Computed values

Calculations on orthorhombic PtGe (101) on top of half-Heusler YPtSb (110) with r2SCAN+rVV10 yield a shortest distance across of 2.54 Å and an interface dipole of 1.26 eV.

With HSE06 + SOC, we obtain for the Al<sub>0.875</sub>In<sub>0.125</sub>N/AlN interface, (0001) orientation, at the in-plane lattice constant of AlN (remark: this method failed a lab check: barrier for holes) a hole barrier from the first layer into the second of 0.306 eV.

With r2SCAN+rVV10, we obtain for face-centered cubic Pt (111) on top of hexagonal Co (10-11), coincidence cell 4 a work of separation of 4.96 J/m², a shortest distance across of 2.45 Å and a contact potential of 1.03 eV.

Calculations on monoclinic CuAl (11-2) on top of TiO<sub>2</sub> (110) (P4<sub>2</sub>/mnm) with r2SCAN+rVV10 yield a shortest distance across of 1.81 Å and an interface dipole of -0.643 eV.